Computed values

When an In atom (bonded to 6 O; 3.82 Å from the defect) at an O vacancy holding two H (charge 0; as two H on metals; the missing O was bonded to 1 In, 1 Ga and 1 Zn; nearest metals Ga at 1.9 Å, Zn at 2.3 Å, In at 2.5 Å, Ga at 2.8 Å and Ga at 3.1 Å) in amorphous form of InGaZnO4 is calculated with LAK on r2SCAN geometries (remark: such values missed their lab check, which had only other elements; a learned potential made the glass; includes a lasting rearrangement of the glass), the quadrupole coupling constant C_Q of ¹¹⁵In is -116 MHz.